Computed values

According to DFT-PBEsol, a substitutional Cl impurity at the Al site in Al$_{3}$Li (Pm-3m) (remark: not checked against measurements; may not be converged with the cell's size) has a formation energy relative to the most stable Cl site in the extreme Al-rich limit, where a native defect has zero formation energy of 0.00 eV, a formation energy relative to the most stable Cl site in the extreme Li-rich limit, where a native defect has zero formation energy of 0.00 eV and a defect formation energy relative to the lowest-energy Cl site, with chemical potentials halfway between their extremes of 0.00 eV.

At the DFT-PBEsol level, a substitutional Cl impurity at the Al site in AlMo$_{3}$ (Pm-3n) (remark: not checked against measurements) shows a formation energy relative to the most stable Cl site in the extreme Mo-rich limit, where a native defect has zero formation energy of 0.00 eV, a formation energy relative to the most stable Cl site in the extreme Al-rich limit, where a native defect has zero formation energy of 1.49 eV and a defect formation energy relative to the lowest-energy Cl site, with chemical potentials halfway between their extremes of 0.13 eV.

At the DFT-PBEsol level, the chlorine interstitial (Cl_i) in titanium disilicide (TiSi2) (Cmcm) (remark: not checked against measurements; a host atom left its site as it relaxed) shows a formation energy relative to the most stable Cl site in the extreme Ti-rich limit, where a native defect has zero formation energy of 4.04 eV, a formation energy relative to the most stable Cl site in the extreme Si-rich limit, where a native defect has zero formation energy of 2.87 eV and a defect formation energy relative to the lowest-energy Cl site, with chemical potentials halfway between their extremes of 3.40 eV.

According to DFT-r2SCAN, Cl on Al's site in Al3Ti (I4/mmm) (the 4d Al site, D022 structure) (remark: not checked against measurements) has a formation energy relative to the most stable Cl site in the extreme Al-rich limit, where a native defect has zero formation energy of 0.84 eV, a formation energy relative to the most stable Cl site in the extreme Ti-rich limit, where a native defect has zero formation energy of 0.44 eV and a defect formation energy relative to the lowest-energy Cl site, with chemical potentials halfway between their extremes of 0.44 eV.

According to RPBE, chlorine on the silicon site (Cl_Si) in pentamolybdenum trisilicide (Mo5Si3) (I4/mcm) (Si at the 8h position) (remark: not checked against measurements) has a formation energy relative to the most stable Cl site in the extreme Mo-rich limit, where a native defect has zero formation energy of 0.00 eV, a formation energy relative to the most stable Cl site in the extreme Si-rich limit, where a native defect has zero formation energy of 1.61 eV and a defect formation energy relative to the lowest-energy Cl site, with chemical potentials halfway between their extremes of 0.32 eV.

At the DFT-PBEsol level, Cl at the Al position in scandium trialuminide (Al3Sc) (Pm-3m, no. 221) (remark: not checked against measurements) shows a formation energy relative to the most stable Cl site in the extreme Al-rich limit, where a native defect has zero formation energy of 1.08 eV, a formation energy relative to the most stable Cl site in the extreme Sc-rich limit, where a native defect has zero formation energy of 0.00 eV and a defect formation energy relative to the lowest-energy Cl site, with chemical potentials halfway between their extremes of 0.00 eV.

According to DFT-PBEsol, Cl on Al's site in Al3Zr (I4/mmm) (the 4e Al site, D023 structure) (remark: not checked against measurements) has a formation energy relative to the most stable Cl site in the extreme Al-rich limit, where a native defect has zero formation energy of 2.05 eV, a formation energy relative to the most stable Cl site in the extreme Zr-rich limit, where a native defect has zero formation energy of 0.00 eV and a defect formation energy relative to the lowest-energy Cl site, with chemical potentials halfway between their extremes of 0.32 eV.

At the RPBE level, off-center substitutional Cl at the Al site in Al4Ca (I4/mmm) (aluminum site at Wyckoff position 4e) (remark: not checked against measurements; a host atom left its site as it relaxed) shows a formation energy relative to the most stable Cl site in the extreme Al-rich limit, where a native defect has zero formation energy of 0.61 eV, a formation energy relative to the most stable Cl site in the extreme Ca-rich limit, where a native defect has zero formation energy of 0.00 eV and a defect formation energy relative to the lowest-energy Cl site, with chemical potentials halfway between their extremes of 0.00 eV.

According to RPBE, a substitutional Cl impurity at the Rh site in AlRh (Pm-3m) (remark: not checked against measurements) has a formation energy relative to the most stable Cl site in the extreme Rh-rich limit, where a native defect has zero formation energy of 1.53 eV, a formation energy relative to the most stable Cl site in the extreme Al-rich limit, where a native defect has zero formation energy of 0.00 eV and a defect formation energy relative to the lowest-energy Cl site, with chemical potentials halfway between their extremes of 0.02 eV.

According to RPBE, the chlorine interstitial (Cl_i) in lanthanum disilicide (LaSi2) (I41/amd) (remark: not checked against measurements) has a formation energy relative to the most stable Cl site in the extreme La-rich limit, where a native defect has zero formation energy of 1.35 eV, a formation energy relative to the most stable Cl site in the extreme Si-rich limit, where a native defect has zero formation energy of 1.32 eV and a defect formation energy relative to the lowest-energy Cl site, with chemical potentials halfway between their extremes of 0.79 eV.

At the DFT-PBEsol level, the chlorine interstitial (Cl_i) in iridium (Ir) (Fm-3m) (remark: not checked against measurements; may not be converged with the cell's size) shows a defect formation energy relative to the lowest-energy Cl site of 3.97 eV.

At the RPBE level, a Cl substitutional on Al in Al1 Cu3 (Pmmn) (cell chosen so that a < b) (remark: not checked against measurements) shows a formation energy relative to the most stable Cl site in the extreme Cu-rich limit, where a native defect has zero formation energy of 0.00 eV, a formation energy relative to the most stable Cl site in the extreme Al-rich limit, where a native defect has zero formation energy of 0.23 eV and a defect formation energy relative to the lowest-energy Cl site, with chemical potentials halfway between their extremes of 0.00 eV.

At the RPBE level, chlorine on the gold site (Cl_Au) in purple plague (AuAl2) (Fm-3m) (remark: not checked against measurements) shows a formation energy relative to the most stable Cl site in the extreme Au-rich limit, where a native defect has zero formation energy of 1.31 eV, a formation energy relative to the most stable Cl site in the extreme Al-rich limit, where a native defect has zero formation energy of 0.00 eV and a defect formation energy relative to the lowest-energy Cl site, with chemical potentials halfway between their extremes of 0.16 eV.

At the DFT-PBEsol level, off-center substitutional Cl at the Nb site in niobium (Nb) (Im-3m) (remark: not checked against measurements) shows a defect formation energy relative to the lowest-energy Cl site of 0.17 eV.

At the DFT-PBEsol level, chlorine on the silicon site (Cl_Si) in platinum silicide (PtSi) (Pnma) (remark: not checked against measurements; the crystal distorts easily, so it may depend on the cell) shows a formation energy relative to the most stable Cl site in the extreme Pt-rich limit, where a native defect has zero formation energy of 0.00 eV, a formation energy relative to the most stable Cl site in the extreme Si-rich limit, where a native defect has zero formation energy of 0.52 eV and a defect formation energy relative to the lowest-energy Cl site, with chemical potentials halfway between their extremes of 0.00 eV.